Calculated properties

a (11-20)-oriented RhCo4Ni2 surface (R3m) (5.1 Å thick film) was studied in GGA-PBE, where its mean nearest-neighbour distance equals 2.398 Å, its film thickness t from the outermost nuclear positions equals 4.027 Å and its minimum distance between any two atoms equals 2.361 Å. Within GGA-PBE, a (100)-oriented FeNiB2 surface (Pmn21) (7.7 Å thick film) (remark: doubtful) is found to have a mean nearest-neighbour distance of 1.940 Å, a film thickness t from the outermost nuclear positions of 6.185 Å and a minimum distance between any two atoms of 1.789 Å. The (100) surface of AgNiIn (I4mm) (9.4 Å film) was studied in GGA-PBEsol, where its mean nearest-neighbour distance equals 2.552 Å, its film thickness t from the outermost nuclear positions equals 7.823 Å and its minimum distance between any two atoms equals 2.404 Å. Within GGA-PBEsol, a (11-20)-oriented Al3As2Sb surface (P3m1) (4.1 Å thick film) is found to have a mean nearest-neighbour distance of 2.444 Å, a film thickness t from the outermost nuclear positions of 2.978 Å and a minimum distance between any two atoms of 2.402 Å. a (100)-oriented NiFe surface (C2/m) (16.5 Å thick film) was studied in GGA-PBE, where its mean nearest-neighbour distance equals 2.485 Å, its film thickness t from the outermost nuclear positions equals 14.42 Å and its minimum distance between any two atoms equals 2.460 Å. Within GGA-PBE, a (001)-oriented LiAlO2 surface (P41212) (9.4 Å thick film) is found to have a mean nearest-neighbour distance of 1.773 Å, a film thickness t from the outermost nuclear positions of 8.037 Å and a minimum distance between any two atoms of 1.674 Å. a (0001)-oriented TaGeSi surface (P3212) (11.1 Å thick film) was studied in GGA-PBEsol, where its mean nearest-neighbour distance equals 2.589 Å, its film thickness t from the outermost nuclear positions equals 9.302 Å and its minimum distance between any two atoms equals 2.517 Å. a (10-10)-oriented Mo2N surface (P63/mmc) (5.0 Å thick film) was studied in GGA-PBE, where its mean nearest-neighbour distance equals 2.093 Å, its film thickness t from the outermost nuclear positions equals 3.119 Å and its minimum distance between any two atoms equals 2.085 Å. Within GGA-PBEsol, a (111) surface slab of Zr (approximately 10 Å thick, with Hf on the outermost Zr sites) (remark: doubtful) is found to have a mean nearest-neighbour distance of 3.009 Å. Within GGA-PBEsol, a (10-10) surface slab of CrFe2 (film thickness ~10 Å, {211}-oriented with respect to the parent cubic axes, Ru in place of the outermost Fe) (remark: doubtful) is found to have a mean nearest-neighbour distance of 2.387 Å, a thickness excluding van der Waals radii of 9.338 Å and a substituent–host nearest-neighbor distance in the film of 2.395 Å. Within GGA-PBEsol, a (11-20)-oriented BeGeAs2 surface (R3m) (7.6 Å thick film) is found to have a mean nearest-neighbour distance of 2.271 Å, a film thickness t from the outermost nuclear positions of 6.251 Å and a minimum distance between any two atoms of 2.177 Å. Within rev-vdW-DF2, a two-dimensional structure of 1T-GeI2 (1L) is found to have a mean nearest-neighbour distance of 3.014 Å, a thickness excluding van der Waals radii of 3.530 Å and a lattice parameter a of 4.232 Å. a (11-20)-oriented NbMoN2 surface (P-6m2) (8.8 Å thick film) was studied in GGA-PBEsol, where its mean nearest-neighbour distance equals 2.085 Å, its film thickness t from the outermost nuclear positions equals 7.295 Å and its minimum distance between any two atoms equals 2.018 Å. A (110) film of RuZr (about 11 Å thick, with Pt for the outermost Ru) was studied in GGA-PBEsol, where its mean nearest-neighbour distance equals 2.770 Å, its thickness excluding van der Waals radii equals 9.327 Å and its substituent–host nearest-neighbor distance in the film equals 2.729 Å. Within GGA-PBE, the (001) surface of Ti2NbN3 (Immm) (9.2 Å film) is found to have a mean nearest-neighbour distance of 2.082 Å, a film thickness t from the outermost nuclear positions of 7.648 Å and a minimum distance between any two atoms of 2.008 Å. a (111)-oriented Pd surface (17.9 Å thick film) was studied in GGA-PBEsol, where its mean nearest-neighbour distance equals 2.741 Å, its film thickness t from the outermost nuclear positions equals 15.68 Å and its minimum distance between any two atoms equals 2.739 Å.